First-principles data

- Sc$_{4}$MgRu [P4/mmm]: r2SCAN meta-GGA plasma frequency 2.36 eV, RMS Fermi velocity 2.76 ×10⁵ m/s, λ × ρ$_{0}$ 27.2 ×10⁻¹⁶ Ω m², lowest free-carrier plasma energy 0.66 eV, largest principal value of ω$_{p}$ 2.85 eV, resistivity scaling figure of merit ρλ for the best axis 19.0 ×10⁻¹⁶ Ω m²